{"compound": "triclinic La2Mg2O12SbSr2Ta (1-11)", "space_group": "P1, No. 1", "method": "r2SCAN", "surface energy [J/m2]": 1.40}
{"compound": "tetragonal Ba4KO4 (001)", "space_group": "I4/m, No. 87", "method": "r2SCAN", "surface energy [J/m2]": 0.29}
{"compound": "rhombohedral Mo2Tc2Ti3 (02-21)", "space_group": "R-3m, No. 166", "method": "r2SCAN", "surface energy [J/m2]": 2.96}
{"compound": "rhombohedral BBe2F2KO3 (0001)", "space_group": "R32, No. 155", "system": "another termination", "method": "r2SCAN", "remark": "may be polar", "surface energy [J/m2]": 1.80}
{"compound": "Ca4Cu3Ga", "space_group": "Pm", "system": "(001) surface", "method": "r2SCAN", "surface energy [J/m2]": 0.76}
{"compound": "cubic AcCsO6Ti2 (310)", "space_group": "Pm-3m, No. 221", "method": "r2SCAN+rVV10", "surface energy [J/m2]": 1.03}
{"compound": "Na13Ta3W2Se20", "space_group": "Cc", "system": "(20-3) surface", "method": "r2SCAN+rVV10", "surface energy [J/m2]": 0.24}
{"compound": "monoclinic GaLaNi (011)", "space_group": "P21/c, No. 14", "system": "NSP calculation", "method": "r2SCAN", "surface energy [J/m2]": 1.16}
{"compound": "hexagonal B2Ni7Sc3 (10-10)", "space_group": "P63/mmc, No. 194", "system": "NSP calculation", "method": "PBEsol", "surface energy [J/m2]": 2.22}
{"compound": "cubic HgIn2S4 (110)", "space_group": "Fd-3m, No. 227", "method": "r2SCAN+rVV10", "remark": "may be polar", "surface energy [J/m2]": 0.63}
{"compound": "monoclinic Ca3Cu2LaSi6Sr2Zn4 (13-2)", "space_group": "C2/m, No. 12", "method": "r2SCAN", "surface energy [J/m2]": 1.03}
{"compound": "orthorhombic Cu6O8Pd (100)", "space_group": "Immm, No. 71", "method": "r2SCAN", "surface energy [J/m2]": 1.08}
{"compound": "rhombohedral AlO2Tl (11-23)", "space_group": "R-3m, No. 166", "method": "r2SCAN", "surface energy [J/m2]": 0.19}
{"compound": "tetragonal Al6In8P16SiZn (111)", "space_group": "P-4, No. 81", "method": "r2SCAN+rVV10", "surface energy [J/m2]": 1.21}
{"compound": "monoclinic Fe3Te4 (310)", "space_group": "C2/c, No. 15", "method": "r2SCAN", "remark": "perhaps lowered by a distortion", "surface energy [J/m2]": 0.29}
{"compound": "monoclinic Bi4CsGaTa13 (001)", "space_group": "P2/m, No. 10", "method": "r2SCAN", "surface energy [J/m2]": 0.21}